At the r²SCAN+rVV10 and r²SCAN level, CdZnTe2 [Cm] shows a second-order elastic constant C11 of 80.2 GPa, a second-order elastic constant C12 of 27.5 GPa, a second-order elastic constant C13 of 34.1 GPa, a second-order elastic constant C22 of 74.9 GPa, a second-order elastic constant C23 of 37.1 GPa and a second-order elastic constant C33 of 72.5 GPa.
At the r²SCAN and HSE06 level, RuSbO4 [I41md] shows a second-order elastic constant C11 of 471 GPa, a second-order elastic constant C12 of 23.9 GPa, a second-order elastic constant C13 of 151 GPa, a second-order elastic constant C33 of 498 GPa, a second-order elastic constant C44 of 99.9 GPa and a second-order elastic constant C66 of 34.7 GPa.